[r2SCAN+U] tetragonal CuOTl (P4/nmm): density ρ = 7.89 g/cm^3, energy relative to competing phases = 26 meV/atom
[HSE] NaGaSnN2 (P63mc): calculated lowest direct bandgap = 2.12 eV, density ρ = 5.51 g/cm^3, energy relative to competing phases = 152 meV/atom